Computed values

formula, space group, functional, result
cubic WTi3, Fm-3m, r2SCAN meta-GGA, μ_W -0.42 μB
cubic Ni2CsF6, Fd-3m, r²SCAN+U, μ_Ni 1.45 μB
monoclinic IrLaSr2O6, P21/c, r2SCAN meta-GGA, μ_Ir 0.88 μB
triclinic V3CrSe6, P-1, r2SCAN meta-GGA, μ_Cr 3.09 μB
eta carbide (Fe2C), -, r2SCAN meta-GGA, μ_Fe 1.94 μB; μ_C -0.16 μB
Cs2Cu3IrF12, R-3m, r2SCAN meta-GGA, μ_Ir 0.50 μB
Na3UF8, I4/mmm, r²SCAN+U, μ_U 0.86 μB
hexagonal GaMn3, -, r2SCAN meta-GGA, μ_Ga -0.07 μB